Computed values

Sc2MnO4 (Fd-3m, #227), temp. 300 K by r2SCAN+U => cubic anharmonicity of the forces at classical thermal amplitudes as a percentage of the harmonic term 16, percent of heat-carrying phonon scattering due to four-phonon processes 4, coherence contribution to lattice thermal conductivity in percent 3
RbAu3S2 (P-3m1), at 300 K by r2SCAN+rVV10 => cubic anharmonicity of the forces at classical thermal amplitudes as a percentage of the harmonic term 24, percent of heat-carrying phonon scattering due to four-phonon processes 25, coherence contribution to lattice thermal conductivity in percent 18
GeS (P63mc), at 600 K by r2SCAN+rVV10 => cubic anharmonicity of the forces at classical thermal amplitudes as a percentage of the harmonic term 22, percent of heat-carrying phonon scattering due to four-phonon processes 16, coherence contribution to lattice thermal conductivity in percent 6
TaBa3NaS6 (R-3c, #167), temp. 600 K by r2SCAN+rVV10 => cubic anharmonicity of the forces at classical thermal amplitudes as a percentage of the harmonic term 27, percent of heat-carrying phonon scattering due to four-phonon processes 10, coherence contribution to lattice thermal conductivity in percent 27
ScAuSrS3 (P21/m, #11), temp. 600 K by r2SCAN meta-GGA => cubic anharmonicity of the forces at classical thermal amplitudes as a percentage of the harmonic term 28, percent of heat-carrying phonon scattering due to four-phonon processes 23, coherence contribution to lattice thermal conductivity in percent 24
ScCeS3 (Pnma, #62), temp. 300 K by r2SCAN meta-GGA => cubic anharmonicity of the forces at classical thermal amplitudes as a percentage of the harmonic term 17, percent of heat-carrying phonon scattering due to four-phonon processes 12, coherence contribution to lattice thermal conductivity in percent 12
DyTiO3Cl (C2/m), at 300 K by r2SCAN meta-GGA => cubic anharmonicity of the forces at classical thermal amplitudes as a percentage of the harmonic term 15, percent of heat-carrying phonon scattering due to four-phonon processes 7, coherence contribution to lattice thermal conductivity in percent 10
TaLi7O6 (R3, #146), temp. 300 K by r2SCAN meta-GGA => cubic anharmonicity of the forces at classical thermal amplitudes as a percentage of the harmonic term 18, percent of heat-carrying phonon scattering due to four-phonon processes 6, coherence contribution to lattice thermal conductivity in percent 19
MgNiW2O8 (P1), at 600 K by r2SCAN+U => cubic anharmonicity of the forces at classical thermal amplitudes as a percentage of the harmonic term 19, percent of heat-carrying phonon scattering due to four-phonon processes 10, coherence contribution to lattice thermal conductivity in percent 18
V2Si2O7 (P-1, #2), temp. 600 K by r2SCAN+U => cubic anharmonicity of the forces at classical thermal amplitudes as a percentage of the harmonic term 18, percent of heat-carrying phonon scattering due to four-phonon processes 21, coherence contribution to lattice thermal conductivity in percent 19
MnP2O7 (P21, #4), temp. 600 K by r2SCAN+U => cubic anharmonicity of the forces at classical thermal amplitudes as a percentage of the harmonic term 18, percent of heat-carrying phonon scattering due to four-phonon processes 28, coherence contribution to lattice thermal conductivity in percent 24
Ba6AsP3 (R3, #146), temp. 300 K by r2SCAN+rVV10 => cubic anharmonicity of the forces at classical thermal amplitudes as a percentage of the harmonic term 21, percent of heat-carrying phonon scattering due to four-phonon processes 5, coherence contribution to lattice thermal conductivity in percent 12